First-principles data

According to DFT-PBEsol, Li<sub>3</sub>NbS<sub>3</sub>Te [R3m] ((0001) in-plane biaxial strain of +1%) has a lowest zone-centre optic mode frequency (negative when imaginary) of 54.94 cm⁻¹, a mean electronic dielectric constant ε<sub>∞</sub> of 3.608, a mean long-wavelength refractive index of 1.899 and an extraordinary minus ordinary refractive index of 0.100.
According to DFT-PBEsol, HfNb<sub>2</sub>Ni<sub>6</sub>Ga<sub>3</sub> [Immm] has an E<sub>form</sub> of -0.45 eV per atom.